formula & space group & theory & remark & result \\
\hline
MgAg$_{2}$GeSe$_{4}$ & I$\bar{4}$ & r2SCAN+SOC & - & E$_{g}$ (r2SCAN+SOC) 0.98 eV \\
RbFrH$_{2}$ & P4/mmm & r2SCAN+rVV10 & - & m$_{e}$* in the ab plane 0.51 m₀; effective mass of electrons along the crystallographic c axis 0.48 m₀ \\
C$_{10}$H$_{12}$N$_{2}$O & P$\bar{1}$ & r2SCAN+rVV10 & - & conduction-band density-of-states effective mass 4.0 m₀; effective density of states at the conduction band edge at 300 K 2e+20 per cm³; energy difference between the first and second conduction bands 0.05 eV; effective mass (holes) 11 m₀; m*$_{DOS}$,h 8.0 m₀; N$_{v}$ at 300 K 5.6e+20 per cm³ \\
Ru$_{5}$MnSi$_{4}$ & P4/mmm & DFT (r2SCAN) & metallic, and in good metals electrons carry most of the heat & ratio of bulk modulus to shear modulus 2.28; longitudinal wave velocity 6.69 km s⁻¹; shear sound velocity 3.52 km s⁻¹; mean acoustic wave velocity 3.94 km s⁻¹; Θ$_{D}$ 504 K; lower limit of lattice thermal conductivity 1.4 W/mK \\
Nb$_{2}$Mn$_{3}$ZnO$_{9}$ & P3c1 & r2SCAN+U & - & m$_{e}$* in the ab plane 0.73 m₀; effective mass of electrons along the crystallographic c axis 1.2 m₀ \\
Al$_{3}$C & R$\bar{3}$m & DFT (r2SCAN) & - & carbon electric field gradient (V$_{zz}$) 1.79 ×10²¹ V/m²; quadrupole asymmetry parameter for carbon 0.00 \\
Rb$_{3}$CmF$_{8}$ & I4/mmm & r2SCAN shifted to the HSE06 gap & - & static refractive index n(0) 1.75; high-frequency relative permittivity 3.05; refractive index n (λ = 589 nm) 1.43; long-wavelength birefringence 0.058; refractive-index anisotropy at 589 nm 0.300; absorption threshold for vertical transitions at α = 1 μm⁻¹ 1.17 eV \\
Rb5Ce2Cl12 & C2/m & r2SCAN+U & - & average partial charge on rubidium by Bader partitioning 0.88 e; average partial charge on cerium by Bader partitioning 2.23 e; average partial charge on chlorine by Bader partitioning -0.74 e \\
TlBa2PuO6 & C2/m & r2SCAN+U & - & average partial charge on thallium by Bader partitioning 0.78 e; average partial charge on barium by Bader partitioning 1.62 e; average partial charge on plutonium by Bader partitioning 2.69 e; average partial charge on oxygen by Bader partitioning -1.12 e \\
ZrNa$_{2}$GeS$_{5}$ & Cmc2$_{1}$ & DFT (r2SCAN) & - & energy separation ΔE to the next valence band 0.00 eV \\
Al$_{3}$Au$_{2}$Sr$_{2}$ & C2/m & DFT (r2SCAN) & - & density of electronic states at ε$_{F}$ 0.48 per eV per atom \\
PaHg$_{3}$Te$_{2}$Cl$_{6}$ & P2$_{1}$/c & r2SCAN+rVV10 & - & net magnetization 0.08 μ_B/atom \\